Crystal & Symmetry & Case & Functional & Remark & Result \\
\hline
aqueous conversion of [Ru(HPO4)(H2O)5]⁺ (octahedral, doublet, ligand bound by 1 phosphoryl O, protonated at phosphoryl O) to [Ru(H2PO4)(OH)(H2O)4]⁺ (octahedral, doublet, ligand bound by 1 phosphoryl O, protonated at phosphoryl O ×2) & - & balanced by liquid water; ligand, in any protonation state: phosphate & ωB97M-V/SMD//B3LYP-D4 with no outer waters & not checked against measurements & standard-state Gibbs free energy change (25 °C) -10.4 kJ mol⁻¹ \\
OH-terminated amorphous SiO$_2$ (4.1 OH nm⁻²) & - & reaction O-H* + MoO2Cl2 → O-MoO2Cl* + HCl at a full inhibitor layer of aniline (bound by aniline + OH* → C6H6N* + H2O; 3.4 per nm²), less one molecule per cell,, A = 1.45 nm² per cell & r²SCAN+rVV10 & one patch of a glass that a learned potential made; the slab has a lower form & q$_{Bader}$ of the reacting Mo atom at the transition state 2.56 e; q$_{Bader}$ of the reacting Cl atom at the transition state -0.60 e \\
the reaction 3 Rh(Me-amd)(CO)2(g) + 4 SiH4(g) → Rh3Si4(s) + 3 CH3NCCH2(g) + 3 HCN(g) + 6 CO(g) + 25/2 H2(g) & - & Me-amd: N,N'-dimethylacetamidinate & ωB97M-V with measured sublimation enthalpies and rev-vdW-DF2's formation energy of the solid & this method missed its lab check & reaction enthalpy ΔH at T = 298 K 3.53 eV \\
bare alpha-Al$_2$O$_3$ (0001) & - & surface Al atom (bonded to 3 O, and to Cl of the adsorbate; 0.2 Å above the adsorbate-free surface's top heavy atom) beside intact adsorbed Cl2, θ = 0.73 nm⁻² & PBEsol ΔSCF on r²SCAN+rVV10 geometries & its lab check passed, but had no case like this; its calibration, in a metal, may not carry over; at best metastable, as a reacted form is lower & Al 2p3/2 binding energy (referenced to the vacuum level of the adsorbate-free surface, calibrated to one measured line) 78.76 eV \\
β-Ga$_2$O$_3$ & C2/m, no. 12 & C$_{\mathrm{O}}$–Ti$_{\mathrm{Ga}}$, charge +1, at a 3-fold site of O and a 6-fold site of Ga, Cs symmetry & RPBE at r²SCAN's lattice & - & d(C–O) at the defect 1.549 Å \\
HfN & Fm$\bar{3}$m, no. 225 & Ru in solid solution, chemical potentials bounded by the elemental phases or spontaneous vacancy formation, competing compounds not considered & RPBE on r²SCAN geometries & the same calculation in r2SCAN missed its lab check & equilibrium activation energy for diffusion by the N vacancy mechanism, relative to its most stable site (Hf-rich limit) 3.26 eV; equilibrium activation energy Q for diffusion via N vacancies in the N-rich limit, measured from its lowest-energy site 5.56 eV \\
clean TiN(100) & - & reaction Mo(C6H6)2 → C12H11Mo* + H* (by C-H scission, on the surface's metal atoms) at a full inhibitor layer of bis(dimethylamino)dimethylsilane (bound by SiMe2(NMe2)2 → SiC4H12N* + C2H6N*; 1.1 per nm²), supercell area 1.78 nm², p$_{gas}$ = 10 Pa & transition-state theory on optB88-vdW//r²SCAN+rVV10 & not checked against measurements; a structure isn't fully relaxed; from a constrained structure, not a true saddle; with estimated vibrations & log10 of the reaction probability at 250 °C -14.9 \\
gaseous AlH(OH)2 & - & name: hydridodihydroxoaluminium & binary-encounter-Bethe (BEB) theory on Hartree-Fock orbitals with an ωB97M-V threshold & not checked against measurements & maximum total ionisation cross section by electron impact 6.40 Å²; electron kinetic energy at the ionisation cross-section peak (E$_{peak}$) 84 eV \\
polar orthorhombic Hf$_{0.5}$Zr$_{0.5}$O$_2$(111) thin film (space group Pca2_1) with aluminum (111) top and bottom electrodes shorted together & - & 6 cation layers thick, ordered alloy, fcc Al strained to match the film, abrupt interfaces, single domain, polarization relative to cubic fluorite & PBEsol on r²SCAN+rVV10 geometries & not checked against measurements & E$_z$ in the film (+z along the out-of-plane polarization) 0.6 MV/cm \\
ClF3 adsorbed on Si(100)-(2×1), with one OH and one H on each dimer, and every OH on the same side of the row & - & coverage 0.85 per nm², reacted: split into Cl (on Si) and 3 × F (on Si), 3 Cl-F bonds opened & rev-vdW-DF2//r²SCAN+rVV10 & not checked against measurements; other products may be lower & energy of reactive adsorption from the gas phase, negative for exothermic adsorption -10.36 eV \\
2H-MoS$_2$ & - & N$_{\mathrm{S}}$ center, 2H stacking, experimental cell dimensions, defect charge 0, trigonal C3v configuration & RPBE & - & mean N–Mo distance (defect N to 3 Mo neighbours) 2.017 Å \\
OsLu$_3$ & Pnma, no. 62 & r2SCAN-optimized geometry with lattice parameters c < a < b & hybrid DFT (HSE06) & - & a-axis ρ₀λ figure of merit in the constant-mean-free-path approximation 42.4 ×10⁻¹⁶ Ω m²; ρ₀λ product along b (constant mean free path approximation) 28.8 ×10⁻¹⁶ Ω m²; ρλ along the c axis at constant λ 38.8 ×10⁻¹⁶ Ω m²; resistivity-mean free path product ρλ in the constant-λ approximation (from the orientationally averaged conductivity) 35.7 ×10⁻¹⁶ Ω m² \\